DFT results

## Mg₅Pt₂Bi₂ (Cmce)
r²SCAN results
ρλ product along the least favorable axis: 30.5 ×10⁻¹⁶ Ω m²

## Mg6PtAu (R-3m)
r²SCAN results
ρλ product along the least favorable axis: 12.2 ×10⁻¹⁶ Ω m²

## Ba5Zn5Ga2 (C2/m)
r²SCAN results
ρλ product along the least favorable axis: 56.7 ×10⁻¹⁶ Ω m²
transport spin polarization: 4 %

## AgTe₂O₆ (P3̄1m)
r²SCAN results
ρλ product along the least favorable axis: 210 ×10⁻¹⁶ Ω m²

## ZrCo₆Ge₆ (P6/mmm)
r²SCAN results
ρλ product along the least favorable axis: 31.4 ×10⁻¹⁶ Ω m²

## Ca₂LaS₃ (Immm)
r²SCAN results
ρλ product along the least favorable axis: 26.2 ×10⁻¹⁶ Ω m²

## LaPtSn₂ (Cmcm)
r²SCAN results
ρλ product along the least favorable axis: 34.3 ×10⁻¹⁶ Ω m²

## Hf2Ta4Al3C3 (C2/c)
r²SCAN results
ρλ product along the least favorable axis: 38.3 ×10⁻¹⁶ Ω m²

## BaNiCuSi (P3̄m1)
r²SCAN results
ρλ product along the least favorable axis: 92.3 ×10⁻¹⁶ Ω m²

## Ca2Cu2Zn (C2/c)
r²SCAN results
ρλ product along the least favorable axis: 22.0 ×10⁻¹⁶ Ω m²

## Ca₃Pd₈Ga (R3m)
r²SCAN results
ρλ product along the least favorable axis: 25.7 ×10⁻¹⁶ Ω m²

## Pd₈InBi₂ (Immm)
r²SCAN results
ρλ product along the least favorable axis: 22.8 ×10⁻¹⁶ Ω m²

## NiMnNp₂S₅ (Cmc2₁)
r²SCAN results
ρλ product along the least favorable axis: 236 ×10⁻¹⁶ Ω m²
transport spin polarization: 100 %

## Y₂Ga₃Si₂ (C2/m)
r²SCAN results
ρλ product along the least favorable axis: 22.0 ×10⁻¹⁶ Ω m²

## Au₅CdAl₂ (Immm)
r²SCAN results
ρλ product along the least favorable axis: 13.9 ×10⁻¹⁶ Ω m²

## CuPdTe₂ (C2/m)
r²SCAN results
ρλ product along the least favorable axis: 25.1 ×10⁻¹⁶ Ω m²